[rev-vdW-DF2] PH adsorbed on Al-terminated Ni2Al3(10-11): shortest bond from adsorbate P to surface Al = 2.52 Å, P-H bond length within the adsorbate = 1.45 Å